Calculated properties

formula & space group & case & functional & remark & isotropic ²⁹Si hyperfine coupling a [MHz] & axial ²⁹Si hyperfine coupling b (A∥ = a + 2b) [MHz] \\
\hline
Si & - & monovacancy (v_Si), charge +1, spin 1/2, about D2d symmetry, nucleus: Si with 4 Si at 2.34 to 2.39 Å, 2.35 Å from the atom with the most spin, mean of 8 alike & DD-PBE0 on HSE06 geometries & the ground state is unsure; may not be the lowest state of this charge; not fully relaxed; not the lowest state that a search found; the isotropic part lacks core polarization & -6.50 & -2.58 \\
3C-SiC & - & nitrogen at an interstitial site (N_i), 3C polytype, charge +2, spin 1/2, about C2v symmetry, nucleus: Si with 4 C at 1.86 to 1.89 Å, 4.38 Å from the atom with the most spin, mean of 4 alike & PBEsol on HSE06 geometries & the isotropic part lacks core polarization & -6.25 & -1.14 \\
β-Si3N4 & - & carbon-oxygen pair (C_N–O_i), charge 0, spin 1/2, on the N site with 3 Si at a mean 1.74 Å, about Cs symmetry, nucleus: Si with 4 N at 1.73 to 1.74 Å, 4.81 Å from the atom with the most spin, mean of 2 alike & DD-PBE0 on HSE06 geometries & the isotropic part lacks core polarization & -5.12 & -0.59 \\
α-quartz SiO2 & P3221 & Mg on Si's site next to N on O's site, charge -1, spin 1, about C1 symmetry, nucleus: Si with 3 O at 1.60 Å and 1 N at 1.76 Å, 1.76 Å from the atom with the most spin & r²SCAN on HSE06 geometries & the isotropic part lacks core polarization & 36.6 & -0.68 \\